Simulation summary

DFT (PBEsol) predicts that Σ3 (111)[1$\bar{1}$0] symmetric tilt grain boundary of CsCl-structured NiAl with substitutional Cl on Al sites (1.76 solute atoms/nm²) (remark: not checked against measurements) has an E$_{seg}$ at the most stable site vs. the same site type in bulk NiAl (negative if bound) of -0.86 eV.